First-principles data

Al,Ta co-doped antipolar orthorhombic Pbca ZrO2 with 6.25% Al and 6.25% Ta on the cation sites, Zr28Al2Ta2O64 SQS supercell, one configuration, matched to the polar phase's (001) plane at +2% biaxial strain, own lowest-energy orientation; r²SCAN (remark: not checked against measurements); energy with respect to the monoclinic-phase film: 100.7 meV per formula unit
t-ZrO2:Mg (P42/nmc) with 6.25% Mg on the cation sublattice and 3.12% charge-compensating V_O on the O sublattice, Zr30Mg2O62 SQS supercell, one configuration, matched to the polar phase's (111) plane at +2% biaxial strain, own lowest-energy orientation; HSE06 on r2SCAN+rVV10 geometries (remark: the same calculation in r2SCAN+rVV10 missed its lab check; the tetragonal cell is distorted, and is tetragonal only on average); energy with respect to the monoclinic-phase film: -14.6 meV per formula unit